Calculated properties

1. AgNaTe [Pnma]: r2SCAN+rVV10 volumetric mass density 5.80 g/cm³, decomposition energy ΔE_d (compound minus competing phases) -31 meV per atom, atomisation energy per atom 2.90 eV atom⁻¹
2. TlGe3SbTe5 [Cm]: r2SCAN+rVV10 volumetric mass density 6.62 g/cm³, decomposition energy ΔE_d (compound minus competing phases) 41 meV per atom, atomisation energy per atom 3.08 eV atom⁻¹
3. Ni2ZrCaAs2 [P-3m1]: DFT-r2SCAN volumetric mass density 6.30 g/cm³, decomposition energy ΔE_d (compound minus competing phases) -21 meV per atom, atomisation energy per atom 4.77 eV atom⁻¹, total density of states (TDOS) at E_F 0.37 per eV per atom
4. ordered Hg0.25Cd0.75Te [I-42m]: DFT-r2SCAN volumetric mass density 6.16 g/cm³, decomposition energy ΔE_d (compound minus competing phases) 3 meV per atom, atomisation energy per atom 2.07 eV atom⁻¹
5. Sc2SiSe [I4_1/amd]: DFT-HSE06 volumetric mass density 4.00 g/cm³, decomposition energy ΔE_d (compound minus competing phases) 46 meV per atom
6. Mg2SrO3 [Immm]: DFT-r2SCAN volumetric mass density 4.18 g/cm³, decomposition energy ΔE_d (compound minus competing phases) 70 meV per atom, atomisation energy per atom 5.19 eV atom⁻¹
7. Y12MgCo5 [Immm]: DFT-r2SCAN volumetric mass density 5.05 g/cm³, decomposition energy ΔE_d (compound minus competing phases) 7 meV per atom, atomisation energy per atom 4.23 eV atom⁻¹, total density of states (TDOS) at E_F 0.76 per eV per atom
8. α-Li2O: DFT-r2SCAN volumetric mass density 2.08 g/cm³, decomposition energy ΔE_d (compound minus competing phases) -734 meV per atom, atomisation energy per atom 3.98 eV atom⁻¹ [expt.: density = 2 g/cm³ (293 K), cohesive energy = 275.99 kcal/mol (single crystal, 0 K)]
9. AuMg31C48 [Cm]: DFT-r2SCAN volumetric mass density 2.90 g/cm³, decomposition energy ΔE_d (compound minus competing phases) 177 meV per atom, atomisation energy per atom 5.12 eV atom⁻¹
10. MgHgSe2 [P-4m2]: r2SCAN+rVV10 volumetric mass density 5.80 g/cm³, decomposition energy ΔE_d (compound minus competing phases) 34 meV per atom, atomisation energy per atom 2.81 eV atom⁻¹
11. BaOTe [P4/nmm], no spin: DFT-r2SCAN volumetric mass density 5.70 g/cm³, atomisation energy per atom 4.11 eV atom⁻¹
12. Mg2Zn3SeS4 [I-4m2]: DFT-r2SCAN volumetric mass density 3.51 g/cm³, decomposition energy ΔE_d (compound minus competing phases) 40 meV per atom, atomisation energy per atom 3.40 eV atom⁻¹
13. Nb3SbTe3 [P63/m]: DFT-r2SCAN volumetric mass density 7.13 g/cm³, decomposition energy ΔE_d (compound minus competing phases) 3 meV per atom, atomisation energy per atom 4.59 eV atom⁻¹, total density of states (TDOS) at E_F 0.35 per eV per atom
14. AlMoGe [P3_212]: DFT-r2SCAN volumetric mass density 7.26 g/cm³, decomposition energy ΔE_d (compound minus competing phases) -12 meV per atom, atomisation energy per atom 4.63 eV atom⁻¹, total density of states (TDOS) at E_F 0.65 per eV per atom
15. AlZr3O [Cmcm]: r2SCAN+rVV10 volumetric mass density 6.14 g/cm³, decomposition energy ΔE_d (compound minus competing phases) 4 meV per atom, atomisation energy per atom 6.35 eV atom⁻¹, total density of states (TDOS) at E_F 0.48 per eV per atom
16. Sc5Te2 [Cmcm]: DFT-r2SCAN volumetric mass density 4.94 g/cm³, decomposition energy ΔE_d (compound minus competing phases) 47 meV per atom, atomisation energy per atom 4.27 eV atom⁻¹, total density of states (TDOS) at E_F 0.77 per eV per atom